Simulation summary

Q: What does LAK on r²SCAN geometries give for a Zn atom (bonded to 4 O; 2.82 Å from the defect) at an O vacancy (charge +2; the missing O was bonded to 2 Ga and 1 Zn; nearest metals Ga at 1.9 Å, Ga at 2.0 Å, Zn at 2.7 Å, Zn at 2.8 Å and Zn at 3.2 Å) in a-InGaZnO₄ model prepared by cooling at 3 K/ps (remark: such values missed their lab check; a learned potential made the glass)?
A: The C_Q(⁶⁷Zn) is 30.5 MHz.

Task: estimate the r²SCAN+rVV10 result for the band of the symmetric N-H stretch of weakly hydrogen-bonded NH2 bonded to Si (the lower in wavenumber of 2 such; one mode per cell) at the reacting site before the step N-H* + Hf(NEtMe)4 → N-Hf(NEtMe)3* + HNEtMe on low-cristobalite SiO₂(101) (NH₂ coverage: 4.9 nm⁻²) (1.6 nm² surface cell) (remark: such values missed their lab check in r2SCAN+rVV10; one of several forms of this termination; rough for a hydrogen-bonded group).
Answer: anharmonicity-corrected wavenumber (Morse model) 3254 cm^-1